Formula & Space group & Case & Theory & Remark & Result & lab value \\
\hline
Nb3CoNi7 & Cm & - & PBEsol & doubtful: it includes the strain energy of another functional's geometry & Nb3Co8–Nb3Ni8 mixing energy (C2/m endmembers as reference) -6.484 meV/atom & - \\
tetragonal calcium manganese silicide CaMnSi & P4/nmm & (100) surface plane, 9.8 Å thin film & LDA & doubtful: it includes the strain energy of another functional's geometry & surface formation energy 1.47 J m⁻² & - \\
hexagonal niobium carbide NbC & P63/mmc & (10-10) surface plane, 10.7 Å thin film & PBEsol & - & D(E) averaged from about 0.2 eV below to about 0.2 eV above EF 0.493 states/eV per atom & - \\
trigonal ZrPI & P3m1 & ultrathin sheet, layer count 1 & HSE06 & - & theoretical minimum direct band gap 2.683 eV & - \\
tetragonal Si5C & I-4m2 & (100) surface plane, H-passivated thin film, t = 5.4 Å & r2SCAN & - & theoretical minimum direct band gap 0.510 eV & - \\
trigonal C2Si & P3m1 & (11-20) surface plane, 7.3 Å thin film & r2SCAN+rVV10 & - & surface formation energy 2.67 J m⁻² & - \\
rutile HfO2 & P42/mnm & (001) surface, 19.4 Å film & r2SCAN & - & ionisation energy 5.97 eV & - \\
monoclinic TiSiGe & C2/m & - & PBEsol & - & volume 14.8 Å³/atom & - \\
cubic lanthanum yttrium aluminum oxide La3YAl4O12 & Im-3m & - & BLYP & - & average electron effective mass 0.64 m₀ & - \\
monoclinic magnesium zinc cadmium oxide Mg2ZnCd3O6 & Cm & - & SevenNet-l3i5 (machine-learned potential) & - & volume 14.5 Å³/atom & - \\
Al2PbGeI2 & - & ultrathin sheet & PBE & - & lattice parameter a 4.070 angstrom; thickness between the outermost atoms 8.674 angstrom & - \\
monoclinic hafnium zirconium bromide HfZrBr8 & P2 & - & rev-vdW-DF2 & - & E_form -1.68 eV/atom & - \\
monoclinic Pt4S2SbSe5 & Pm & pair in the middle configuration & PBE+D3(BJ) & - & closest separation of the Sb atom pair 3.732 angstrom & - \\
B3 ZnO & - & neutral missing Zn atom, 32-atom simulation cell & LDA & doubtful: the moment doesn't fit the electron count, so bands are partly filled on this k-mesh & theoretical widest DOS gap near the Fermi level EF 1.027 eV; theoretical HOMO-LUMO gap 0.000 eV & undoped ZnO (zinc blende, F-43m): band gap 3.27 eV \\
rhombohedral GeBi2Te4 & R-3m & ultrathin sheet, 2 ML & rev-vdW-DF2 & - & cleaving energy 0.33 J m⁻² & - \\
trigonal InAl2P2As & P3m1 & S at the P position (next to 4 Al), 1-in-8 replacement & r2SCAN0 & doubtful & total spin moment ms of the cell 0.500 μB; maximum local spin moment 0.008 μB & - \\
tetragonal Al2SbAs & P-4m2 & - & MACE-MPA-0 (machine-learned potential) & - & polycrystalline shear modulus in the Voigt-Reuss-Hill approximation 28.29 GPa; E_Hill 73.38 GPa; AlAs–AlSb mixing energy (F-43m endmembers as reference) 35.15 meV/atom; isotropic Poisson ratio (VRH) 0.297; polycrystalline longitudinal sound velocity 4.982 km/s; transverse acoustic velocity vT in polycrystalline form 2.677 km/s & - \\
cubic titanium chromium nitride Ti3CrN4 & Pm-3m & - & MACE-MPA-0 (machine-learned potential) & - & E_form -1.43 eV/atom & - \\
Al5P3Sb2 & I-4m2 & (100) surface, 4.1 Å film & HSE06+D3(BJ) & - & electron affinity χ 3.49 eV & - \\
rhombohedral intermetallic ReRu & R-3m & - & RPBE & - & D(E) averaged from about 0.2 eV below to about 0.2 eV above EF 0.989 states/eV per atom; mean Fermi velocity ⟨vF⟩ 5.590 10⁵ m/s & - \\
Sc3AlN4 & C2/m & - & PET-MAD-S 1.6 (machine-learned potential) & - & volume 10.6 Å³/atom & - \\
rhombohedral Ti3HfCN3 & R3m & ε_biaxial = +4.5%, strain plane (0001) & optB86b-vdW & - & D(E) averaged from about 0.4 eV below to about 0.4 eV above EF 0.380 states/eV per atom & - \\
LiAlS2 & R3m & - & vdW-DF-cx & doubtful: it includes the strain energy of another functional's geometry & E_form -1.25 eV/atom & - \\
orthorhombic Ti2Mo2CN3 & Imm2 & (100) surface plane, 4.3 Å thin film & PBEsol & - & work function φ 3.92 eV & - \\